At the r2SCAN meta-GGA level, Na3TbHfO5 (space group P21/c) (remark: 4f moments left out) shows a net spin moment of 0.00 μB/atom.